First-principles data

crystal; case; functional; remark; mean Z* of Ag [e]; mean Z* of Hf [e]; mean Z* of O [e]
tetragonal (P42/nmc) HfO2 with Ag on 6.25% of the cation sites and compensating vacancies on 4.69% of the O sites; stress-free, one quasi-random Hf30Ag2O61 cell; r²SCAN+rVV10; the tetragonal cell is distorted, and is tetragonal only on average; 1.39; 5.18; -2.59